Calculated properties

We ran r2SCAN on $\mathrm{Ge_{Zr}}$–$\mathrm{O_{i}}$ in m-ZrO$_2$ (charge -2, on the O site with 3 Zr at 2.05 to 2.16 Å, atom: Zr with 8 O at 2.06 to 2.48 Å, 1.9 Å from the defect) and found that its ground-state Bader charge of Zr is 2.64 e and its defect-induced change in the Bader charge on zirconium is -0.03 e. When $\mathrm{Zr_{Si}}$–$\mathrm{H_{i}}$ in alpha-quartz SiO$_2$ (charge +1, atom: Zr with 4 O at 1.91 to 2.13 Å, part of the defect) is calculated with r2SCAN, the ground-state Bader charge of Zr is 2.63 e. We ran r2SCAN on $\mathrm{Ga_{Hf}}$–$\mathrm{H_{i}}$ in ZrHfO$_4$ in Pc, #7 (polar orthorhombic phase, alternating Hf/Zr (001) layers, charge state 0) and found that its Bader atomic charge at a single Zr site (distance to defect centre: 3.3 Å) is 2.68 e, its Bader atomic charge at a single Hf site (distance to defect centre: 3.4 Å) is 2.67 e, its Bader atomic charge at a single Zr site (distance to defect centre: 3.4 Å) is 2.65 e, its Bader atomic charge at a single O site (distance to defect centre: 3.6 Å) is -1.33 e, its Bader atomic charge at a single O site (distance to defect centre: 3.8 Å) is -1.35 e and its Bader atomic charge at a single Zr site (distance to defect centre: 4.2 Å) is 2.68 e. We ran r2SCAN on Zr substituting for Al at the (112) antiphase boundary in AlNi in Pm$\bar{3}$m, #221 (one half-crystal displaced by 1/2[11$\bar{1}$] relative to the other) and found that its Bader charge on Zr at the site closest to the fault plane is 1.37 e, its d$_{min}$(Zr–X) at the site nearest the fault plane, X = any neighboring atom is 2.542 Å, its QTAIM charge of Zr at a site remote from the fault is 1.47 e, its shortest bond length of Zr in the bulk-like region away from the fault is 2.546 Å and its ΔV$_{rel}$ at a site remote from the fault plane is 10.4 Å³. We ran r2SCAN on Zr on Ru's site at the I2 stacking fault on (0001) in Ru in P63/mmc and found that its Bader charge on Zr at the site closest to the fault plane is 1.60 e, its d$_{min}$(Zr–X) at the site nearest the fault plane, X = any neighboring atom is 2.744 Å, its QTAIM charge of Zr at a site remote from the fault is 1.57 e, its shortest bond length of Zr in the bulk-like region away from the fault is 2.709 Å and its ΔV$_{rel}$ at a site remote from the fault plane is 6.9 Å³. We ran r²SCAN on r²SCAN+rVV10 geometries on a Zr atom (bonded to 4 N, and to 2 Ir of the surface) of intact adsorbed Zr(NMe2)4 on bare Ir(111) (coverage 0.98 per nm²) and found that its ground-state Bader charge of Zr is 2.27 e, its Bader charge on Zr in the core-hole state, including the charge of the hole is 2.09 e and its number of electrons gained by the adsorbate on core-hole formation from Bader analysis, which overestimates the charge transfer is 0.91. We ran r2SCAN on a Zr atom (bonded to 7 O at 2.01 to 2.79 Å and 1 N at 2.64 Å; 2.7 Å into the monoclinic ZrO2(010) from the electrode's outer plane) in a stack of monoclinic ZrO$_2$(010) slab contacted on both sides by TiN(001) (remark: one small model of the interface; the stack has a lower, rebuilt form; the stack's own moments are left out) and found that its ground-state Bader charge of Zr is 2.67 e and its change in the atom's electron count on creating its core hole, for bands within about 1 eV of the Fermi level is 0.74. When a Zr atom (bonded to 5 O at 2.08 to 2.72 Å and 3 Ti at 2.96 to 3.48 Å; 2.7 Å into the orthorhombic Hf0.5Zr0.5O2 from the electrode's outer plane that the polarization points towards) in a stack of orthorhombic Hf0.5Zr0.5O2 between TiN(111) electrodes is calculated with r2SCAN (remark: one small model of the interface; the stack's own moments are left out), the ground-state Bader charge of Zr is 1.69 e and the change in the atom's electron count on creating its core hole, for bands within about 1 eV of the Fermi level is 1.08. We ran r²SCAN+rVV10 on one Zr atom on free-standing graphene with a divacancy whose 4 rim atoms are replaced by N and O in turn (where it lands) and found that its net Bader charge of Zr is 2.28 e, its Hirshfeld magnetic moment of Zr is 0.00 μB, its net spin magnetization is 0 μB, its shortest Zr-O distance is 1.99 Å, its shortest Zr-N distance is 2.08 Å and its shortest Zr-C distance is 2.29 Å. When a Zr atom (bonded to 4 Cl, and to 3 N of the surface) of intact adsorbed ZrCl4 on clean β-Si$_3$N$_4$(0001) surface (θ = 0.67 nm⁻²) is calculated with r²SCAN on r²SCAN+rVV10 geometries (remark: the surface is metastable, as it has a lower form; less sure, as electrons probably drifted into a level that the hole pulls down), the Bader charge on Zr in the core-hole state, including the charge of the hole is 2.28 e and the number of electrons gained by the adsorbate on core-hole formation from Bader analysis, which overestimates the charge transfer is 0.73.